According to DFT (PBE), AuAg (112̄0) in No. 187 (10.2 Å film) has a surface energy σ of 0.89 J m-2.

According to DFT (PBEsol), a (001) slab of sanmartinite (ZnWO₄) (12.3 Å film) has a surface energy σ of 1.13 J m-2.

According to MACE-MPA-0 (machine-learned potential), MgCd₂O₃ (112̄0) in No. 156 (6.9 Å film) has a surface energy σ of 0.78 J m-2.

According to DFT (PBE), CoNi₂Si₆ (101̄0) in No. 164 (9.9 Å film) has a surface energy σ of 1.51 J m-2.

According to DFT (PBEsol), NiSi₂ (111) in No. 225 (9.3 Å film) has a surface energy σ of 1.22 J m-2.

At the DFT (PBEsol) level, Y₃AlO₆ (010) in No. 8 (3.5 Å film) shows a surface energy σ of 0.94 J m-2.

According to revPBE, wurtzite GaP (101̄0) (16.8 Å film) (remark: doubtful: it includes the strain energy of another functional's geometry) has a surface energy σ of 0.60 J m-2. As measured, GaP (zinc-blende, F-43m) has a surface energy of 1.9 J/m² ((110) face).

According to DFT (PBE), the (100) surface of FeMoSi2 in P21 (9.3 Å film) (remark: doubtful: it includes the strain energy of another functional's geometry) has a surface energy σ of 2.65 J m-2.

According to DFT (PBEsol), the (11-20) surface of Ti3NbCN3 in R3m (6.0 Å film) has a surface energy σ of 3.08 J m-2.

According to DFT (PBEsol), the (110) surface of AuIn in P4/mmm (10.4 Å film) has a surface energy σ of 0.46 J m-2.

At the DFT (PBEsol) level, layered hexagonal AlN (0001) (18.8 Å film) (remark: doubtful: it includes the strain energy of another functional's geometry) shows a surface energy σ of 1.00 J m-2.

At the optB88-vdW level, Y₂Sc₃N₅ (010) in No. 71 (9.3 Å film) (remark: doubtful: it includes the strain energy of another functional's geometry) shows a surface energy σ of 1.30 J m-2.

At the DFT (PBEsol) level, TaCu (101̄0) in No. 166 (4.0 Å film) shows a surface energy σ of 2.22 J m-2.

At the SevenNet-l3i5 (machine-learned potential) level, the (010) surface of FeNi3B4 in Amm2 (5.7 Å film) shows a surface energy σ of 2.21 J m-2.

At the rVV10 level, PtNiSi₂ (100) in No. 31 (5.2 Å film) (remark: doubtful: it includes the strain energy of another functional's geometry) shows a surface energy σ of 1.71 J m-2.

At the DFT (PBEsol) level, rock-salt ScSb (001) in No. 225 (11.8 Å film) (remark: doubtful: it includes the strain energy of another functional's geometry) shows a surface energy σ of 0.66 J m-2.

At the DFT (PBEsol) level, TlSe-type TlInSe₂ (101) (7.8 Å film) shows a surface energy σ of 0.48 J m-2.

At the PET-OMat-S (machine-learned potential) level, GaHg (001) in No. 198 (11.4 Å film) shows a surface energy σ of 0.09 J m-2.

According to DFT (PBEsol), the (110) surface of HfTiSi4 in F222 (4.2 Å film) has a surface energy σ of 2.14 J m-2.

According to PET-OMat-S (machine-learned potential), CoFe (010) in No. 74 (7.9 Å film) has a surface energy σ of 2.35 J m-2.

At the MACE-MPA-0 (machine-learned potential) level, rutile TiO₂ (100) in No. 136 (11.6 Å film) shows a surface energy σ of 0.60 J m-2. As measured, TiO2 (rutile, P42/mnm) has a mean surface energy of 2.2 J/m² (surface enthalpy).

At the PET-MAD-S 1.6 (machine-learned potential) level, the (010) surface of In2Al2PAs3 in Cm (10.2 Å film) shows a surface energy σ of 0.66 J m-2.

According to MACE-MPA-0 (machine-learned potential), the (110) surface of Na2CdSi in F-43m (7.4 Å film) has a surface energy σ of 0.35 J m-2.

According to DFT (PBEsol), BP (112̄0) in No. 166 (8.1 Å film) (remark: doubtful: it includes the strain energy of another functional's geometry) has a surface energy σ of 2.16 J m-2.